Calculated properties

When PtRh<sub>2</sub>Cu (No. 139) is calculated with LDA (remark: doubtful: the average over energy may be far from the value at the Fermi level itself, and can even change the other way), the density of states within about 0.2 eV of the Fermi level is 1.039 states/eV per atom.
We ran PBEsol on NbPt (P2/m) and found that its density of states within about 0.2 eV of the Fermi level is 0.562 states/eV per atom, its shear modulus (Hill average) is 123.3 GPa, its Young's modulus (Hill average) is 318.4 GPa, its Poisson's ratio (Hill average) is 0.291, its longitudinal speed of sound in a polycrystal is 5.272 km/s and its transverse speed of sound in a polycrystal is 2.861 km/s.
When W<sub>2</sub>Ta (No. 65) is calculated with v2-sregTM, the density of states within about 0.2 eV of the Fermi level is 0.438 states/eV per atom.
When Zn<sub>2</sub>PtHf<sub>3</sub> (No. 164) is calculated with r²SCAN+D3(BJ)-ATM, the density of states within about 0.2 eV of the Fermi level is 0.818 states/eV per atom.